* Y3IrAg2 (P-3m1): vdW-DF3-opt2 density of states within about 0.2 eV of the Fermi level 0.689 states/eV per atom
* MnAsSe(001) (P2$_{1}$/c), 8.0 Å thick: HSE06 hybrid DFT density of states within about 0.2 eV of the Fermi level 0.308 states/eV per atom, spin polarisation near the Fermi level -11.57 %, largest spin moment on one atom 3.739 μB
* LaPtAl (Pnma), (001) surface, 3.9 Å film: r2SCAN meta-GGA density of states within about 0.2 eV of the Fermi level 0.749 states/eV per atom
* BaMg$_{2}$Si$_{2}$(100) (I4/mmm), 13.8 Å thick: HSEsol density of states within about 0.2 eV of the Fermi level 0.131 states/eV per atom
* TaNb$_{11}$(001) (Immm), 4.9 Å thick: r²SCAN+SOC density of states within about 0.2 eV of the Fermi level 0.771 states/eV per atom
* Ca6O5F (C2/m), (010) surface, 15.2 Å film: AM05 density of states within about 0.2 eV of the Fermi level 0.119 states/eV per atom
* BaAu$_{2}$GaGe (P4/nmm): DFT (PBEsol) density of states within about 0.2 eV of the Fermi level 0.458 states/eV per atom
* La$_{6}$In$_{2}$Sb, (10$\bar{1}$0)-oriented slab, slab thickness of about 8 Å, surface indexed in the ordered cell: AM05 density of states within about 0.2 eV of the Fermi level 1.685 states/eV per atom